DFT results

r²SCAN+rVV10 with HSE06 band edges gives a Cd vacancy (V_Cd) in orthorhombic Cd₄Se₃S in Pmn2₁ (Wyck. 2a, frac. coords. 0 0.16 0) (remark: further charges may be stable) a ZPL energy for electron capture by the -1 charge state of 0.70 eV, a Franck-Condon shift d_FC for capture of an electron by a center of charge -1 of 0.52 eV, a mean energy of the phonons coupled to electron capture by a center of charge -1 of 13 meV, a lower-bound Huang-Rhys factor for capture of an electron by the defect with charge -1 of 40.8 and a classical energy barrier to non-radiative electron capture by the defect in charge state -1 of 0.02 eV.

r²SCAN+rVV10 with HSE06 band edges gives a Te vacancy (V_Te) in monoclinic BiInTeS₂ in P2₁/m (remark: further charges may be stable) a ZPL energy for electron capture by the +1 charge state of 1.04 eV, a Franck-Condon shift d_FC for capture of an electron by a center of charge +1 of 0.66 eV, a mean energy of the phonons coupled to electron capture by a center of charge +1 of 14 meV, a lower-bound Huang-Rhys factor for capture of an electron by the defect with charge +1 of 45.7 and a classical energy barrier to non-radiative electron capture by the defect in charge state +1 of 0.05 eV.